Calculations on the gas-phase reaction N2O → N2 + O with a collision-limit estimate on CCSD(T)//PBE0-D3(BJ) with Lindemann falloff (remark: not checked against measurements; the products need a change of spin) yield an upper-limit log10 k (k in s⁻¹) at 300 °C with 100 Pa of N2 as bath gas of -4.6.
With hybrid DFT (HSE06), we obtain for Ru-for-Hf substitution in a freestanding 1T-phase HfS2 monolayer (remark: such values missed their lab check) a transition level ε(0/−) measured from the VBM of 0.92 eV, a transition level ε(0/−) measured down from the CBM of 1.26 eV, a (0/-1) transition level referenced to vacuum of -6.14 eV, a transition level ε(−/2−) measured from the VBM of 1.90 eV, a transition level ε(−/2−) measured down from the CBM of 0.28 eV and a (-1/-2) transition level referenced to vacuum of -5.16 eV.